Simulation summary

[PBE0@PBE] magnesium germanide, (111) film, thickness ≈ 11 Å, Be substituted for the outermost Mg: ionisation energy = 5.4 eV
[r2SCAN] Ga2AlSb3 (space group I-4m2), (100) surface, 8.8 Å film: ionisation energy = 4.9 eV